First-principles data

At the r²SCAN level, MoRu5 [Cm] shows a formation energy of -0.01 eV/atom.
According to r2SCAN+rVV10, Sr3AsBrCl2 [P4/mmm] has a field gradient Vzz (As) of -1.56 ×10²¹ V/m², a field gradient's asymmetry (As) of 0.00, a quadrupole coupling size (As) of 11.7 MHz, a highest NQR line (As) of 5.87 MHz, a field gradient Vzz (Br) of -7.71 ×10²¹ V/m² and a field gradient's asymmetry (Br) of 0.00.
At the r2SCAN+rVV10 level, NaTlNpCl6 [P-31c] shows an electron density of states mass of 17 m_e, an effective density of conduction states at 300 K of 1.7e+21 per cm³, a distance to the next conduction band of its spin of 0.00 eV, a distance to the conduction bottom of the other spin of 0.50 eV, a hole mass of 11 m_e and a hole density of states mass of 8.4 m_e.
According to r2SCAN+rVV10 shifted to the HSE06 gap, Cs2CeIn2As4 [C2/m] has a refractive index at 589 nm (nearly perpendicular to the ab plane) of 3.07, a refractive index at 589 nm (along b) of 3.52 and a refractive index at 589 nm (at 3° from a) of 3.82.